With LDA on r²SCAN+rVV10 geometries, we obtain for a freestanding (110)-oriented ZrO2 thin film 8 cation layers thick, cut from the ferroelectric orthorhombic Pca2_1 phase (polar axis c, with 1 HCl taken up on each face per 37 Å² cell) (remark: not checked against measurements; sensitive to the arrangement of H) an absolute value of the vacuum-level discontinuity across the film of 0.00 eV.